single Al impurity atom in densified SiO₂ glass, charge 0, mean over cells | r2SCAN (remark: the glass is a bond-switching model) | QTAIM charge of Al at the transition state of migration: 1.21 e | closest-atom distance from Al in the transition-state configuration for migration: 1.96 Å | glass strain energy at the top of the migration barrier: 4.90 eV
cubic silver (#225), Al diffusion via vacancies, on Ag's site, paired with a vacancy of Ag | r2SCAN | aluminum Bader net charge in the minimum-energy state: 1.00 e | magnetic moment of Al in the lowest-energy state: 0 μB | defect-induced volume change upon relaxation, lowest-energy state: -8.2 Å3 | d_min(Al-Ag) in the lowest-energy configuration: 2.85 Å
wurtzite aluminum nitride (#186), Li_Al–O_N, charge -1 | r2SCAN | average partial charge from Bader analysis of 2 aluminum atoms 4.0 Å away from the defect center: 2.40 e
clean wurtzite ZnO(101̄0), Al atom (in C2H6Al; bonded to 2 C, and to 2 O of the surface) of the adsorbed product of the step AlMe3 → AlMe2* + Me*, coverage 0.75 per nm² | r²SCAN on r²SCAN+rVV10 geometries (remark: the product may have lower forms) | Bader effective charge of aluminum in the ground state: 2.37 e | QTAIM charge of Al in the presence of the core hole, including the hole's charge: 2.56 e | gain in QTAIM electron population of the adsorbate due to the core hole (exaggerates the charge transfer): 0.31